Calculations on hexagonal Au2 Ba1 Pd3 (#191) with r²SCAN yield a nearest neighbours (Pd–Au) of 2.75 Å and a nearest neighbours (Ba–Au) of 3.27 Å.